The reaction GaCl3* + NH3(g) → GaCl3(NH3)* at a top Ga atom (originally bonded to 3 O) on bare β-Ga2O3(010) (1.37 nm² cell) was studied in r2SCAN+rVV10 (remark: not checked against measurements; a state may be metastable; the surface is metastable, as it has a lower form), where its reaction energy of the ligand uptake step equals -0.81 eV.

Within r2SCAN+rVV10, the reaction Ge-H* + aniline → Ge-NHPh* + H2 on Si0.5Ge0.5(100), with OH on each dimer's Si and H on its Ge, on alternate sides of the row (supercell area of 1.22 nm²) (remark: one random arrangement of the alloy) is found to have a final-state (FS) bond length of the new N–Ge bond of 1.90 angstrom.

wurtzite-structure AlN with an overall cation-site In fraction of 8.33% and the dopants filling adjacent cation layers along c in turn (unstrained Al44In4N48 supercell) was studied in r2SCAN meta-GGA, where its κ_⊥ (static, perpendicular to c, fixed strain) equals 8.12 and its c-axis static dielectric constant, strain-clamped equals 9.43.

the TS for gas-phase protolytic ligand exchange between TiBr4 and (CH3)3CNH2 forming Ti((CH3)3CNH)Br3 with release of HBr (reaction path with 2S+1 = 1) was studied in ωB97X-D3(BJ), where its interatomic distance R(H-Br) of the incipient bond equals 1.62 angstrom and its forming-bond H-Br Mayer BO equals 0.68.

Within harmonic transition-state theory on optB88-vdW//rev-vdW-DF2, the reaction of adsorbed Ta(CH3CH(CH2)CH3)Cl4 with adsorbed H to give adsorbed TaCl4 and CH3CH(CH3)CH3 on Al-terminated Al3Ta(110) (remark: the same calculation in rev-vdW-DF2 missed its lab check on barriers; the program warned about an electronic state) is found to have a 300 °C reverse rate constant per site at unit coverages, log10(k/s⁻¹) of -3.0.

B1-phase AlN with Mg occupying 4.17% and Zr occupying 4.17% of cation sites (zero pressure, one Al44Mg2Zr2N48 SQS) was studied in HSE06 on r2SCAN+rVV10 geometries (remark: not checked against measurements), where its VBM relative to wurtzite, aligned at the anions equals 0.76 eV and its E_CBM − E_CBM(wurtzite), aligned at the anions equals -0.37 eV.

The 12 O atoms (those within 4 Å of the defect) at an O vacancy (charge +2; the missing O was bonded to 3 In; nearest metals In at 2.3 Å, In at 2.4 Å, In at 2.7 Å, Ga at 3.0 Å and Zn at 3.1 Å) in non-crystalline In–Ga–Zn oxide with [In]:[Ga]:[Zn] = 4:2:3 was studied in r2SCAN meta-GGA (remark: not checked against measurements; a learned potential made the glass; includes a lasting rearrangement of the glass; without the cell's charged background, about 0.2 eV higher per unit of positive charge), where its average initial-state O 1s BE shift vs. the same atoms in the defect-free cell equals 0.25 eV.

Within r2SCAN+rVV10, Hf adatom on freestanding 1T-PtSe2 (monolayer) with an isolated Pt vacancy (adsorption site on approach from below) (remark: the atom pulls one of the sheet's from its place) is found to have a Q_B(Hf) of 2.02 e, a local magnetic moment on the Hf atom from Hirshfeld partitioning of 0.00 Bohr magnetons, a total magnetization of 0 Bohr magnetons and a shortest Hf-Se distance of 2.62 angstrom.

Within PBE0-D3(BJ)//ωB97X-D3(BJ), the gas-phase dissociative electron attachment e⁻ + SiH3CH2SiH2Me → SiH2Me + CH2SiH3⁻ (parent molecule: 1,3-disilabutane) (remark: not checked against measurements) is found to have an E_th (thermochemical, 0 K) of 2.75 eV.

Within rev-vdW-DF2//r2SCAN+rVV10, the etch step *ZrF5 + HF(g) → *ZrF5-F + H (on 1 O) (HF splitting its H-F bond) on fluorinated monoclinic ZrO2(-111), with 18.0 F per nm² (in-plane cell area of 1.33 nm²) (remark: not checked against measurements; other bonds change too; the surface is metastable, as it has a lower form) is found to have an energy of the same dissociation (from the separated reactants to its lowest product found, which may be bonded otherwise than in the equation) of 0.28 eV.

Within RPBE on r2SCAN geometries, one impact of a neutral 15 eV Ar atom on rearranged form of amorphous SiO2 with F (incident along the normal, aimed at a point 0.1 Å from the highest Si atom, on a line that passes 0.89 Å from F 0.8 Å above the top and 0.10 Å from Si 0.4 Å below the top, slab at 0 K, at the moment of the greatest force on the projectile) (remark: not checked against measurements; one trajectory, not a mean; a learned potential made the glass) is found to have a PE vs. resting slab + distant projectile of 4.86 eV.

The reaction [C2H5O]* + MoO2Cl2 → Cl* + [C2H5O]MoO2Cl* at a full inhibitor layer of ethanol (bound by EtOH → C2H5O* + ½ H2; 5.9 per nm²) on Mo(110) (clean surface) (supercell area of 1.54 nm²) was studied in optB88-vdW//r2SCAN+rVV10 (remark: not checked against measurements; other bonds change too), where its ΔE_rxn (separated reactants → adsorbed products) equals -2.93 eV.

Within DFT-LDA, polar o-Hf0.5Zr0.5O2 with 6.25% of the cations replaced by Ti (coherently strained (111) film, +3% biaxial, disorder represented by one Hf15Zr15Ti2O64 quasirandom cell, single ferroelectric domain, 1-axis long, 3-axis parallel to the fluorite-referenced polarization) (remark: not checked against measurements; linear only in small strains) is found to have an elastic tensor component C11 of 216 GPa, an elastic tensor component C22 of 341 GPa, an elastic tensor component C33 of 355 GPa, an elastic tensor component C23 of 93 GPa, an elastic tensor component C13 of 44 GPa and an elastic tensor component C12 of 55 GPa.

Within transition-state theory on optB88-vdW//r2SCAN+rVV10, the reaction [C2H5O]* + MoO2Cl2 → Cl* + [C2H5O]MoO2Cl at a full inhibitor layer of ethanol (bound by EtOH → C2H5O* + H*; 5.1 per nm²) on clean C54-TiSi2(001) (10 Pa gas pressure, 1.57 nm² cell) (remark: not checked against measurements; from a constrained structure, not a true saddle; other bonds change too; the slab has a lower form; the top may be a constrained point on the way into the layer; with estimated vibrations) is found to have a log k_b (base 10, backward reaction, s⁻¹) at 400 °C of 8.5.

an isolated pair of neutral N and Re atoms (lowest electronic state found, head-on collision, by centre-of-mass energy) was studied in scalar-relativistic ωB97M-V (remark: not checked against measurements), where its turning-point distance for a collision energy of 300 eV equals 0.662 angstrom, its turning-point distance for a collision energy of 1000 eV equals 0.4613 angstrom and its turning-point distance for a collision energy of 3000 eV equals 0.3112 angstrom.

Dy-doped wurtzite GaN with Dy on 33.3% of cation sites (zero pressure, one Ga32Dy16N48 SQS) was studied in r2SCAN meta-GGA (remark: not checked against measurements), where its lattice parameter a equals 3.402 angstrom and its c equals 5.335 angstrom.

the dissociation of adsorbed Al(CH3CH(CH2)CH3)3 into adsorbed Al(CH3CH(CH2)CH3)2 and CH3CH(CH2)CH3 on Al/Sc-terminated Al3Sc(111) was studied in rev-vdW-DF2 (remark: this method missed its lab check), where its barrier height from the adsorbed reactant to the transition state equals 0.26 eV and its transition-state energy referenced to the vapor-phase reactant equals -1.31 eV.

monoclinic (P21/c) Hf0.5Zr0.5O2 with N on 3.12% of the anion sites and compensating vacancies on 1.56% of the O sites (stress-free, one quasi-random Hf16Zr16O61N2 cell) was studied in HSE06 hybrid DFT, where its tr(ε^S)/3 (static, relative) equals 18.1, its ε_min^S (static, smallest principal value) equals 15.7, its middle principal static relative permittivity at fixed strain equals 18.8 and its highest principal component of the static clamped-strain permittivity equals 19.9.

Within HSE06 hybrid DFT, extra H atom at an interstitial site near the amorphous HfO2/amorphous SiO2 interface (site in a-HfO2 at 4.0 Å from interface no. 2, bound to 1 O in the +1 state and to 3 Hf in the -1 state) (remark: one site in one model; the H stays a proton, with its electrons on the stack's own atoms; not converged with the cell's size; its depth differs with its charge; this method missed its lab check) is found to have a U_eff = E(q+1) + E(q−1) − 2E(q) at q = 0 of -2.00 eV.

Within rev-vdW-DF2, the reaction Ru(chd)(CO)3* + O* → Ru(cyclo[CH2CHCHCHCHCH])(CO)3* + OH* on Ru(10-15) (chd: 1,3-cyclohexadiene) (remark: this method puts whole depositions too far uphill) is found to have a Δ_rE for separately adsorbed species of -0.78 eV.

Within HSE06 hybrid DFT, Sn adatom on free-standing monolayer 2H-WS2 (remark: not checked against measurements) is found to have a ΔH_f for q = 0 with α-Sn as the reservoir of 2.55 eV.

The etch step (*Si)3Si(CH3) + HF(g) → (*Si)2SiF(CH3) + *SiH (HF breaking the Si-Si back bond) on CH3-passivated Si(111) with one CH3 per outermost Si atom (in-plane cell area of 1.15 nm²) was studied in transition-state theory on RPBE//r2SCAN+rVV10 (remark: r2SCAN+rVV10 missed its lab check on barriers; a lower path may exist), where its common logarithm of the rate in s⁻¹ per empty site for crossing the barrier from the gas at 1 Torr and 25 °C equals -42.8, its common logarithm of the rate in s⁻¹ per empty site for crossing the barrier from the gas at 1 Torr and 250 °C equals -23.2 and its common logarithm of the rate in s⁻¹ per empty site for crossing the barrier from the gas at 1 Torr and 600 °C equals -12.7.

Ge (space group #227) (compressed along the [111] axis, cell otherwise free to relax) was studied in r2SCAN meta-GGA, where its lateral strain in the [1-10] direction at 0.8% axial compression equals 0.1 %, its lateral strain in the [1-10] direction at 2% axial compression equals 0.3 %, its lateral strain in the [1-10] direction at 4% axial compression equals 0.7 %, its lateral strain in the [1-10] direction at 6% axial compression equals 1.1 %, its lateral strain in the [1-10] direction at 8% axial compression equals 1.6 % and its lateral strain in the [1-10] direction at 10% axial compression equals 2.3 %.

BH3* dissociation to BH2* + H* on Cl/Rh(111) with 7.0 Cl atoms/nm² (A = 1.01 nm²) was studied in harmonic transition-state theory on RPBE//rev-vdW-DF2, where its 300 °C reverse rate constant per site at unit coverages, log10(k/s⁻¹) equals 10.4.

Within r2SCAN meta-GGA, an O atom (bonded to 3 In and 1 Ga; 2.63 Å from the defect) at interstitial H (charge -1; as H on metal; nearest metals Ga at 1.6 Å, Ga at 2.6 Å, In at 2.7 Å, Zn at 2.9 Å and Ga at 3.0 Å) in amorphous InGaZnO4 (remark: such values missed their lab check; a learned potential made the glass; usually not the lowest form at this charge) is found to have a C_Q (e²qQ/h) of ¹⁷O of -2.38 MHz and an electric-field-gradient (EFG) asymmetry η of 0.48.

the reaction CH2CCHC* → CHCCHC* + H* on Ir(111) was studied in rev-vdW-DF2 (remark: this method missed its lab check), where its barrier height from the adsorbed reactant to the transition state equals 0.99 eV.

Within r2SCAN+rVV10 on rescaled rev-vdW-DF2 geometries, inward diffusion of O at the Ru/Si-terminated CsCl-type RuSi(110) surface (the most weakly bound atom of an adsorbed layer of 5.5 O atoms/nm² (4 per cell), with the others left on the surface, from its most stable site on the surface to that 2.15 to 4.3 Å deep) (remark: not checked against measurements; the layer reconstructs the surface, and other reconstructions may be lower) is found to have a ZPE-uncorrected overall barrier of 4.30 eV.

polar orthorhombic (Pca21) ZrO2 with In on 12.5% of the cation sites and compensating vacancies on 3.12% of the O sites (stress-free, one quasi-random Zr28In4O62 cell) was studied in HSE06 hybrid DFT (remark: not checked against measurements), where its lattice parameter a equals 5.269 angstrom, its b-axis lattice parameter equals 5.077 angstrom and its c equals 5.108 angstrom.

one added water molecule (whole or as two hydroxyls) in amorphous In-Ga oxide (In:Ga = 1:5) (at a site beside a void where it rests at charge 0 as two hydroxyls, with O bonded to Ga at 1.89 Å, In at 2.20 Å, Ga at 2.26 Å, and O bonded to Ga at 1.93 Å, Ga at 1.94 Å) was studied in HSE06 hybrid DFT (remark: a learned potential made the glass; not checked against measurements, and a related check on crystals missed; one site in one model), where its energy difference ΔE (two hydroxyls minus intact molecule) equals -0.65 eV.

Ru at an interstitial site (Ru_i) in alpha-quartz GeO2 was studied in HSE06 hybrid DFT (remark: a lower state may be missing; a further charge may be stable; this method missed its lab check), where its lowest charge state that is stable equals 0.00 e.

Within B2GP-PLYP-D3(BJ)//ωB97X-D3(BJ), the gas-phase dissociation WOCl → WO + Cl (remark: not checked against measurements; a ground state's spin is unsure) is found to have a bond strength (BDE, 0 K) of 4.47 eV.

Ir on Ta's site in amorphous Ta75Si25 (mean over sites) was studied in r2SCAN meta-GGA (remark: not checked against measurements; a learned potential made the glass), where its substitutional formation energy referenced to bulk Ir and bulk Ta equals -1.19 eV.